cubic Y2O3, Al_{Y}, charge +2, C2 symmetry, local vibrational mode: the highest of 2, mainly a stretch of O-Al; RPBE at r2SCAN's lattice (remark: its lab check passed, but had no case like this; may lie within the host's longitudinal optical band); vibrational frequency in the harmonic approximation: 625 cm^-1